SnGe2Si9 (Cm), Bi substituting for Sn, 1 in 4 / HSE (remark: doubtful: it includes the strain energy of another functional's geometry) / substitution energy E_sub: 1.3 eV
monoclinic W2ReS6 (Cm), 2D sheet, 2 layers / r2SCAN+D3(BJ) / mean density of states in a window of roughly ±0.2 eV centred on EF: 0.488 states/eV per atom
tetragonal Pd6ZnBi (P4/mmm), Pb on the Bi site, 1 in 4 / optB88-vdW (remark: doubtful: it includes the strain energy of another functional's geometry) / substitution energy E_sub: -0.1 eV
RbO3 (P21/c) / GGA-PBEsol / mean density of states in a window of roughly ±0.4 eV centred on EF: 0.631 states/eV per atom
trigonal promethium sesquioxide (P-3m1), neutral O vacancy (4-fold site), 30-atom cell / GGA-PBEsol (remark: 4f levels left out) / calculated max. energy gap near EF: 2.833 eV / calculated electronic gap between occupied and empty levels: 0.681 eV
orthorhombic silicon dioxide (Cmc21), neutral interstitial O, 24-atom cell, O-rich / DFT-LDA (remark: doubtful: it includes the strain energy of another functional's geometry) / energy of formation: 1.5 eV
monoclinic BaAgAuSnSe4 (C2) / HSE / volume: 30 A^3/atom
Ti2GaN MAX phase / DFT-LDA / mean density of states in a window of roughly ±0.4 eV centred on EF: 0.436 states/eV per atom
Zr5TiSn2 (Pm) / r²SCAN / mean density of states in a window of roughly ±0.4 eV centred on EF: 0.878 states/eV per atom / alloy formation enthalpy from the Pmmn parent compounds Ti3Sn and Zr3Sn: 16.27 meV atom⁻¹
monoclinic Y2ZrO5 (C2/c), neutral Zr antisite on the Y site, 32-atom cell / r²SCAN / mean radial shift ⟨Δr⟩ of the defect's first neighbours (negative if inward): -0.112 Å / maximum displacement of a host atom from its unrelaxed position: 0.205 Å
triclinic CuAl7 (P1), neutral Al vacancy (next to 8 Al and 4 Cu), 32-atom cell, Al-rich / r2SCAN+D4 (remark: doubtful: it includes the strain energy of another functional's geometry) / energy of formation: 0.7 eV
(100)-oriented tetragonal Sc2HfGe2 surface (P4/mbm), 7.1 Å film / HSE (remark: doubtful: it includes the strain energy of another functional's geometry) / surface energy σ: 2.0 J m-2
zinc-blende BeSe (F-43m), Fe substituting for Be, 1 in 27 / HSE / net spin magnetization integrated over the cell: 4 μB / largest local magnetic moment (spin contribution): 3.499 μB
(100)-oriented monoclinic Au3Sn4 surface (C2/m), 3.8 Å film / vdW-DF3-opt2 / mean density of states in a window of roughly ±0.2 eV centred on EF: 0.648 states/eV per atom
trigonal CaYNi2As2 (P-3m1), neutral As vacancy, 24-atom cell / r²SCAN / mean radial shift ⟨Δr⟩ of the defect's first neighbours (negative if inward): -0.009 Å / maximum displacement of a host atom from its unrelaxed position: 0.053 Å
tetragonal NbRh2Al3 (P4/mmm) / r2SCAN+SOC / E_f: -0.9 eV per atom
orthorhombic Ta4Nb2Mo (Cmmm) / HSE12s+SOC / mean density of states in a window of roughly ±0.4 eV centred on EF: 0.696 states/eV per atom / alloy formation enthalpy from the P6/mmm parent compounds Ta4Nb3 and Ta4Mo3: -10.87 meV atom⁻¹
CaY2Se4 (Imma), (110) surface, 11.6 Å film / r2SCAN+rVV10 / ionization energy: 5.5 eV
Na4FeO3 (Cc), neutral H interstitial, 48-atom cell / GW (G0W0@r2SCAN) (remark: doubtful) / calculated max. energy gap near EF: 1.220 eV
(100)-oriented monoclinic Al5P2As3 surface (C2), 13.3 Å film / HSE / calculated minimum direct band gap: 1.108 eV
tetragonal HfRhNi2 (P4/mmm), Ir on the Rh site, 1 in 8 / r²SCAN / substitution energy E_sub: 0.0 eV
(010)-oriented orthorhombic W3Mo2 surface (Fmmm), 4.5 Å film / SevenNet-l3i5 (machine-learned potential) / surface energy σ: 3.0 J m-2
(110)-oriented tetragonal HfZr4C5 surface (I4/mmm), 4.7 Å film / SG4 / mean density of states in a window of roughly ±0.2 eV centred on EF: 0.124 states/eV per atom
orthorhombic Ba2MgPd4In3 (C222), Rb on the Ba site, 1 in 6 / r²SCAN / mean density of states in a window of roughly ±0.4 eV centred on EF: 0.487 states/eV per atom